We ran r²SCAN on Ti at the coincidence interface of Ru(0001) with Al-terminated α-Al2O3(0001) (lowest-energy site, one solute atom per 0.76 nm², 3:1 surface unit cell match, twist angle 30°, Al₂O₃ strain -1.6% and -1.6%) (remark: an idealized interface, with no sites tried inside the Al2O3) and found that its shortest Ti-O distance from the solute is 2.11 Å, its shortest Ti-Ru distance from the solute is 2.64 Å, its shortest Ti-Al distance from the solute is 2.66 Å and its Voronoi volume of the Ti solute is 13.4 Å³.